First-principles data

We ran DFT-LDA on In₂Ge₂Ga₂TeSe₅ [Amm2] (remark: doubtful: it includes the strain energy of another functional's geometry) and found that its ΔH_mix relative to InGeGaTe₃ (I4mm) and InGeGaSe₃ (I4mm) is -2.305 meV per atom.